DFT results

monoclinic SnSiC (Cm, monoclinic) | DFT-HSE06 | average DOS within approximately ±0.2 eV of the Fermi level: 0.220 states/eV per atom
rhombohedral Ge2Sn2S3Se (R3m, rhombohedral) | DFT-r2SCAN (remark: doubtful: it relaxed to a cell whose proportions differ from the given one's by over 8%; without LO-TO splitting) | maximum zone-center phonon frequency (no LO-TO splitting): 268 1/cm
orthorhombic MgGaNiRu (Pmmm, orthorhombic) | DFT-r2SCAN | E_f: -0.3 eV atom⁻¹
orthorhombic Zn3Hg2S2Te3 (Imm2, orthorhombic), -2% axial strain in the [100] direction | DFT-r2SCAN | cell length a: 4.142 angstrom | b-axis length: 4.264 angstrom | lattice parameter c: 30.60 angstrom | crystal density: 6.417 g/cm3 | average nearest-neighbor distance ⟨d_NN⟩: 2.546 angstrom | minimum first-shell coordination distance d_min of Te: 2.609 angstrom
1T-TaSe2 (P-3m1), -0.8% uniaxial strain along [11-20] | r2SCAN+D3(BJ) | lowest zone-center optical phonon frequency (negative if imaginary): 154.4 1/cm
WMoRuNi (P-1) | DFT-HSE06 | volume: 14 A^3/atom
K2SeS (P63mc), +1.5% biaxial strain in the (0001) plane | DFT-PBEsol | volume: 32 A^3/atom
MgHgS2 (I-42d) | SCAN0 | calculated lowest direct bandgap: 3.084 eV
orthorhombic TlCs2Cl3 (Immm, orthorhombic) | DFT-HSE06 | effective mass of electrons: 0.70 m_0
FeCoAl2 (Fm-3m), at 10 GPa | DFT-PBEsol | C44: 174.8 GPa | Hill-averaged Poisson ratio: 0.244 | polycrystalline longitudinal sound velocity: 8.162 km/s | isotropic aggregate V_S: 4.751 km/s | elastic-constant Debye temperature T_D: 709.5 K
tetragonal GaMoHf (I4mm, tetragonal) | DFT-HSE06 | calculated band gap: 0.0 eV
monoclinic Ag2CsCl2I (P21/m, monoclinic) | DFT-r2SCAN | direction-averaged optical dielectric constant: 3.297 | isotropically averaged refractive index n(λ → ∞): 1.816